{"formula": "La3CAs", "sg": "Pnma, no. 62", "xc": "DFT-r2SCAN", "net moment [μB per atom]": 0.00}
{"formula": "Ag15Hg(AsO4)(SO4)3Te4", "sg": "R3", "xc": "DFT-r2SCAN", "net moment [μB per atom]": 0.00}
{"formula": "Mg6ZnAlSbTe7", "sg": "Pmn2_1, no. 31", "xc": "r²SCAN+rVV10", "net moment [μB per atom]": 0.00}
{"formula": "MnTiO4", "sg": "P4/m, no. 83", "xc": "r²SCAN+U", "net moment [μB per atom]": 0.00}